Calculated properties

Q: What does DFT (PBE) give for the Mg(In) defect (next to 1 As, 1 P and 2 Sb) in In₂Al₂SbPAs₂ [Pm] (x_Mg = 12.5%) (remark: doubtful)?
A: The total spin moment per cell is 0.330 μB and the maximum local spin moment is 0.037 μB.

Task: estimate the DFT (PBE) result for La₃YAl₄O₁₂ [Im-3m].
Answer: formation energy per atom -3.24 eV atom⁻¹